DFT results

BaLa5Sb6 (C2/m)
functional: DFT (PBEsol)
θ_D from elastic constants: 193.8 K

Ba2CaLaTe4 (P2/m)
functional: HSE12s
θ_D from elastic constants: 202.1 K

YRh2Sn (I4/mmm)
functional: DFT (PBEsol)
θ_D from elastic constants: 307.1 K

NaSrPb3B3N6 (R-3m)
functional: r2SCAN meta-GGA
θ_D from elastic constants: 332.6 K

YSbO3 (R3m)
functional: MACE-MPA-0+D3(BJ) (machine-learned potential)
θ_D from elastic constants: 308.5 K

Rb2TiBrCl5 (I4mm)
functional: HSE06 hybrid DFT
θ_D from elastic constants: 150.8 K

ZrRh2 (Pnma)
functional: DFT (PBEsol)
θ_D from elastic constants: 319.9 K

Pb3SnTeSSe2 (C2/m)
functional: SevenNet-0 (machine-learned potential)
θ_D from elastic constants: 166.5 K

FePt6 (Immm)
functional: EAM (force field)
θ_D from elastic constants: 254.7 K

Ti6N5 (C2/m)
functional: DFT (PBEsol)
θ_D from elastic constants: 843.7 K

Cs3Ag3AsP (R3m)
functional: HSE06 hybrid DFT
θ_D from elastic constants: 121.4 K

LaNiRuGe2 (F222)
functional: r2SCAN meta-GGA
θ_D from elastic constants: 358.7 K

Ti6NbBi (Amm2)
functional: HSE06 hybrid DFT
θ_D from elastic constants: 325.3 K

Mg2Ge2PAs3 (C2)
functional: DFT (PBEsol)
θ_D from elastic constants: 299.1 K

La8AuZn2 (C2/m)
functional: DFT (PBEsol)
θ_D from elastic constants: 139.3 K

TaW3Mo8 (Immm)
functional: DFT (PBEsol)
θ_D from elastic constants: 416.1 K

HfWN (P3m1)
functional: DFT (PBEsol)
θ_D from elastic constants: 413.4 K

CaNbO4 (P-1)
functional: DFT (PBEsol)
θ_D from elastic constants: 437.4 K

RbAgInCl6 (C2)
functional: DFT (PBEsol)
θ_D from elastic constants: 142.7 K

Zn2AgF5 (Cmcm)
functional: DFT (PBEsol)
θ_D from elastic constants: 268.0 K

NaGeBiTe3 (P3m1)
functional: DFT (PBEsol)
θ_D from elastic constants: 192.2 K

Hf5ZrIr4Cu2 (C2/m)
functional: SevenNet-0 (machine-learned potential)
remark: doubtful: it relaxed to a cell whose proportions differ from the given one's by over 8%
θ_D from elastic constants: 154.6 K

RbTl3La2In2O8 (C2/m)
functional: MACE-MPA-0 (machine-learned potential)
θ_D from elastic constants: 242.1 K

Ta2NiGe (P21/m)
functional: DFT (PBEsol)
θ_D from elastic constants: 351.7 K